{"formula": "NbHf2AlO8", "sg": "I-4m2, #119", "case": "(001) in-plane biaxial strain of -0.8%", "xc": "r2SCAN", "optical transition energy (median) [eV]": 8.721, "E_strain [meV/atom]": 2.058, "half-trace of the in-plane stress tensor (compression negative) [GPa]": -3.182}
{"formula": "H6FeO3F3", "sg": "R3m, #160", "xc": "HSE06", "remark": "not the ground state; doubtful: the result may have an error that comes from the set-up or the analysis", "optical transition energy (median) [eV]": 15.39}
{"formula": "CdGeO3", "sg": "R3c", "case": "on the lattice of ZnGeO3", "xc": "PBEsol", "optical transition energy (median) [eV]": 9.781}
{"formula": "BiInRb2Br6", "sg": "Fm-3m, #225", "case": "with the lattice vectors of Rb2InBiI6", "xc": "MGGAC", "optical transition energy (median) [eV]": 5.246}
{"formula": "ordered Sn0.25Ge0.75Se0.75Te0.25", "sg": "Amm2, #38", "case": "(100) in-plane biaxial strain of +2%", "xc": "mBJ", "optical transition energy (median) [eV]": 2.062}
{"formula": "GaAgSO", "sg": "Pc, #7", "case": "P1 ordering, 50% unlike pairs", "xc": "B1WC", "optical transition energy (median) [eV]": 7.093}
{"formula": "NaSO4", "sg": "P-1, #2", "xc": "PBEsol", "optical transition energy (median) [eV]": 11.08}
{"formula": "PbS", "sg": "Cmcm, #63", "case": "at 4 gigapascals", "xc": "HSE06", "optical transition energy (median) [eV]": 3.775}
{"formula": "AgFr4Br3", "sg": "Cmmm, #65", "xc": "r2SCAN", "optical transition energy (median) [eV]": 7.355}
{"formula": "VSrSbO6", "sg": "P-1, #2", "case": "P-1 ordering, 67% unlike pairs", "xc": "PBEsol", "optical transition energy (median) [eV]": 5.882, "E − E(Cm ordering) [meV/atom]": -3.450}
{"formula": "ordered W0.75Mo0.25O3", "sg": "I4mm, #107", "xc": "TASK", "optical transition energy (median) [eV]": 5.469}
{"formula": "Pb4SSe2Te", "sg": "Fmmm", "xc": "HSE06", "optical transition energy (median) [eV]": 2.905}
{"formula": "PtHfSr2O6", "sg": "Fm-3m, #225", "case": "at 10 gigapascals", "xc": "mBJ", "optical transition energy (median) [eV]": 8.613}
{"formula": "InGa6P4Sb3", "sg": "Cm", "case": "+1.5% uniaxial strain along [010]", "xc": "r2SCAN", "optical transition energy (median) [eV]": 3.791, "E_strain [meV/atom]": 1.686, "uniaxial tensile stress (negative in compression) [GPa]": 1.544}
{"formula": "ordered La2Hf0.5Zr0.5O5", "sg": "Amm2, #38", "xc": "r2SCAN", "optical transition energy (median) [eV]": 9.027}
{"formula": "Ba3V2O8", "sg": "R-3m", "case": "+1% uniaxial strain along [1-100], other dimensions held", "xc": "PBEsol", "optical transition energy (median) [eV]": 7.409, "E_strain [meV/atom]": 0.347, "uniaxial tensile stress (negative in compression) [GPa]": 1.075}
{"formula": "Sn2CaTe3", "sg": "P-3m1, #164", "xc": "r2SCAN", "optical transition energy (median) [eV]": 2.720}
{"formula": "cubic spinel Ge3N4", "xc": "AK13", "optical transition energy (median) [eV]": 8.732}
{"formula": "CaHF", "sg": "P-43m, #215", "xc": "r2SCAN", "optical transition energy (median) [eV]": 9.382, "E − E(F-43m ordering) [meV/atom]": -7.293}
{"formula": "Cu2SiSe3", "sg": "Cc, #9", "xc": "r2SCAN", "optical transition energy (median) [eV]": 3.841, "E − E(Imm2 ordering) [meV/atom]": -8.114}
{"formula": "SrBPO5", "sg": "P3221", "case": "on the lattice of BaBPO5", "xc": "PBEsol", "optical transition energy (median) [eV]": 11.98}
{"formula": "SnSeTe", "sg": "I212121", "xc": "TPSS", "optical transition energy (median) [eV]": 3.900}
{"formula": "WInN3", "sg": "Pmc2_1, #26", "case": "(001) in-plane biaxial strain of +1%", "xc": "AK13", "optical transition energy (median) [eV]": 4.191}
{"formula": "ordered MgTiIrIn0.5Al0.5", "sg": "P-4m2, #115", "xc": "G0W0+BSE", "optical transition energy (median) [eV]": 2.659}